According to DFT-r2SCAN, an ErFe9Ti2(11-20) slab in R-3m has a specific surface energy of 2.3 J/m2.
At the DFT-r2SCAN level, the (102) surface of La2PdCu3 in Fmmm shows a specific surface energy of 1.0 J/m2.
At the r2SCAN+rVV10 level, an As2O3(10-5) slab in P21 (remark: perhaps lowered by a distortion) shows a specific surface energy of 0.4 J/m2.
At the DFT-r2SCAN level, a CCa4N4(102) slab in Pnma shows a specific surface energy of 0.9 J/m2.
According to DFT-r2SCAN, the (210) surface of LaMg8Al4 in I4/mmm has a specific surface energy of 0.8 J/m2.
At the DFT-r2SCAN level, the (102) surface of Ag2GaAlTe4 in I-4 shows a specific surface energy of 0.3 J/m2.
At the r2SCAN+U level, an inverse spinel Fe2NiO4(110) slab in Imma (remark: may be polar) shows a specific surface energy of 1.6 J/m2.
At the DFT-r2SCAN level, a BaGeO6Te(2-1-12) slab in P312 shows a specific surface energy of 0.9 J/m2.
According to DFT-r2SCAN, the (021) surface of TbPdGe in Imm2 has a specific surface energy of 1.4 J/m2.
According to DFT-r2SCAN, a HfOZr2(001) slab in C2/c has a specific surface energy of 2.0 J/m2.
At the DFT-r2SCAN level, a GeMoO4(11-1) slab in C2/m shows a specific surface energy of 1.2 J/m2.
According to DFT-r2SCAN, the (041) surface of BaAg3F6 in Cmmm (remark: perhaps lowered by a distortion) has a specific surface energy of 0.3 J/m2.
According to DFT-PBEsol, a Ge2Ti3(111) slab in P4/mbm has a specific surface energy of 2.1 J/m2.
According to DFT-r2SCAN, the (13-1) surface of Mg16Cd7SnTe8Se16 in Pm has a specific surface energy of 0.4 J/m2.
At the DFT-r2SCAN level, a B2Co2Hf(001) slab in I4/mmm (spin polarisation off) shows a specific surface energy of 2.9 J/m2.
At the DFT-r2SCAN level, the (111) surface of orthorhombic PtSi in Pnma shows a specific surface energy of 1.4 J/m2.
At the DFT-r2SCAN level, a rock-salt SZn(211) slab in Fm-3m (remark: perhaps lowered by a distortion) shows a specific surface energy of 0.3 J/m2.
According to r2SCAN+D4, the (101) surface of TiTe3 in P21/m has a specific surface energy of 0.2 J/m2.
At the DFT-r2SCAN level, a S2TeZn3(33-1) slab in Cc shows a specific surface energy of 0.4 J/m2.
At the DFT-r2SCAN level, the (001) surface of BaNb7O9 in P4/mmm shows a specific surface energy of 1.1 J/m2.
At the DFT-r2SCAN level, the (111) surface of Sr2ZnS3 in Pnma shows a specific surface energy of 0.7 J/m2.
At the DFT-r2SCAN level, a Ba8Bi4O17(100) slab in Cm (remark: may be polar) shows a specific surface energy of 0.8 J/m2.
At the r2SCAN+rVV10 level, a SSe47Si24(01-1) slab in P1 shows a specific surface energy of 0.1 J/m2.
According to DFT-r2SCAN, the (11-21) surface of Sc2TeO6 in P321 has a specific surface energy of 1.3 J/m2.